1. gaseous TiCl3(NC4H8), name: trichloro(pyrrolidino)titanium: binary-encounter-Bethe (BEB) theory on Hartree-Fock orbitals with an ωB97M-V threshold (remark: not checked against measurements; Hartree-Fock's electronic state may differ from DFT's) total cross section for ionization by electron impact at 70 eV 23.0 Å², total cross section for ionization by electron impact at 100 eV 22.6 Å², total cross section for ionization by electron impact at 200 eV 18.0 Å², total cross section for ionization by electron impact at 500 eV 10.6 Å², total cross section for ionization by electron impact at 1000 eV 6.41 Å²
2. the reaction C2H5* → CH3* + CH2* on Al-terminated Al3Ti(110): rev-vdW-DF2 (remark: this method missed its lab check) forward activation barrier from the adsorbed reactant 1.63 eV
3. interstitial O at the asymmetric 48.9° Σ51 (1 -4 0)/(-10 -2 7) grain boundary in bcc Mo, stability rank 115 (of 121 sites, from the most stable down) by ML interatomic potential, 0.81 solute atoms per nm² of area: DFT-r2SCAN d_min(O-Mo) 2.02 angstrom, Q_Bader of solute O -1.26 e, Voronoi polyhedron volume of the O impurity 10.5 Å3
4. sapphire (Al2O3), native Al interstitial (Al_i), charge -1, atom: Al with 3 O at 1.90 to 1.92 Å and 2 Al at 2.23 to 2.30 Å, part of the defect: PBEsol ΔSCF on r2SCAN geometries (remark: such values missed their lab check, which had only other elements) change in aluminum 2p binding energy from its perfect-crystal value -4.06 eV
5. AlMe2Cl adsorbed on fluorinated β-Ga2O3(010), with 2.9 terminal F and 8.7 bridging F per nm², adsorbed without dissociation, 0.73/nm²: r2SCAN+rVV10 (remark: the surface is metastable, as it has a lower form; at best metastable, as a reacted form is lower in r2SCAN+rVV10) q_ads (Bader, net) 0.43 e, VL shift upon adsorption -0.91 eV
6. amorphous SiN:H network in which H makes up 20% of the atoms (Si44N62H26 cell), one CO2 molecule, lowest-energy site in one cell, centered 1.85 Å from the nearest atom of the pristine glass, shortest contact O–H 2.11 Å: r2SCAN+rVV10 (remark: not checked against measurements; the glass is a bond-switching model; for the intact gas, which may also react with the glass) dissolution energy (referenced to the free gas, negative if favorable) 0.30 eV, zero-point energy correction to the solution energy 0.04 eV
7. gas-phase reaction MoO2Br2 + C6H5OH → MoO(OC6H5)(OH)Br2, second reactant: a molecular model of a phenolic hydroxyl; surface modeled: an oxidised carbon mask, or a resist: transition-state theory with Eckart tunneling on PBE0-D3(BJ)//ωB97X-D3(BJ) (remark: not checked against measurements) common logarithm of the high-pressure limiting rate coefficient in cm³ molecule⁻¹ s⁻¹ at 100 °C -24.1, common logarithm of the high-pressure limiting rate coefficient in cm³ molecule⁻¹ s⁻¹ at 200 °C -22.5, common logarithm of the high-pressure limiting rate coefficient in cm³ molecule⁻¹ s⁻¹ at 300 °C -21.3, common logarithm of the high-pressure limiting rate coefficient in cm³ molecule⁻¹ s⁻¹ at 400 °C -20.5
8. gaseous PtMe3⁻, singlet, anion of: trimethylplatinum: ωB97X-D3(BJ) zero-point energy 2.862 eV
9. gas-phase reaction AlH3 + H2S → AlH2(SH) + H2: ωB97M-V//PBE0-D3(BJ) (remark: not checked against measurements) heat of reaction at 298 K (ΔH, negative if exothermic) -103.0 kJ mol⁻¹, Gibbs free energy of reaction at 298 K and 1 bar -99 kJ mol⁻¹, Gibbs free energy of reaction at 500 K and 1 bar -97 kJ mol⁻¹, Gibbs free energy of reaction at 700 K and 1 bar -96 kJ mol⁻¹
10. an extra Ga atom in amorphous AlN, charge +1, mean over cells' lowest sites: DFT-r2SCAN (remark: this method missed its lab check; a learned potential made the glass) first-neighbour distance of the Ga atom 1.91 angstrom
11. non-crystalline In–Ga–Zn oxide with [In]:[Ga]:[Zn] = 3:1:2, In atom (bonded to 5 O at 2.10 to 2.20 Å), pristine, quenched model 4: HSE06 on r2SCAN geometries (remark: such values missed their lab check, which had only other elements; a learned potential made the glass; the sign means little, as η is near 1) ¹¹⁵In quadrupolar coupling constant C_Q -157 MHz
12. Hf2P (Pnnm): r2SCAN+rVV10//rev-vdW-DF2 (remark: not checked against measurements) harmonic Gibbs free energy of formation at 200 °C from solid Hf and black phosphorus -1.098 eV atom⁻¹, harmonic Gibbs free energy of formation at 300 °C from solid Hf and black phosphorus -1.094 eV atom⁻¹, harmonic Gibbs free energy of formation at 400 °C from solid Hf and black phosphorus -1.089 eV atom⁻¹